| Compound | Symmetry | System | experimental value | Method | Magnetic moment per atom [μB/atom] |
|---|---|---|---|---|---|
| CaFeRuNi3 | P6/mmm | 1/1 superlattice | - | DFT-r2SCAN | 1.12 |
| CsNiS2 | R-3m | - | - | HISS | 0.25 |
| Fe3Ge | Pm-3n | - | Fe3Ge (Ni3Sn type, P63/mmc): saturation moment per atom 1.43 μB | DFT-r2SCAN | 1.99 |
| CrFeCoRu | I-4m2 | 1/1 superlattice | - | DFT (LDA) | 0.08 |